low-density a-InGaZnO4 (ρ = 4.75 g/cm³), O atom (bonded to 2 Ga and 1 Zn; 2.55 Å from the defect) at an O vacancy holding two H (charge 0; as two H on metals; the missing O was bonded to 2 In, 1 Ga and 1 Zn; nearest metals In at 2.0 Å, Ga at 2.3 Å, In at 2.5 Å, Zn at 2.5 Å and Zn at 3.4 Å) by HSE06 on r2SCAN geometries (remark: such values missed their lab check; a learned potential made the glass) → C_Q(¹⁷O) 5.23 MHz
amorphous In-Ga-Zn oxide (In:Ga:Zn = 4:2:3), O atom (bonded to 2 In and 2 Zn; 3.50 Å from the defect) at interstitial H (charge -1; as a hydroxyl; nearest metals Zn at 2.3 Å, Ga at 2.5 Å, Zn at 2.6 Å, In at 2.8 Å and Zn at 2.9 Å) by LAK on r2SCAN geometries (remark: such values missed their lab check; a learned potential made the glass; it may ionize in a larger cell; metals trap two of the electrons, and in HSE06 such forms are almost never as stable as charge +1; includes a lasting rearrangement of the glass) → C_Q(¹⁷O) 4.02 MHz